Simulation summary

amorphous SiO2 surface at a coverage of 4.1 OH per nm², C atom (in C2H4; bonded to 2 H and C, and to O of the surface) of reacted C2H4 (inserted into a surface Si-O bond), adsorbed at a surface density of 0.69 × 10¹⁴ per cm²
functional: r2SCAN+rVV10
remark: one small patch, and a learned potential made the glass; the surface is metastable, as it has a lower form; other products may be lower
min. C-H bond distance: 1.09 Å
longest C–H bond: 1.10 Å
carbon–carbon bond length: 1.52 Å
d(C–O_surf): 1.44 Å
perpendicular height above the outermost heavy atom of the adsorbate-free substrate: -1.0 Å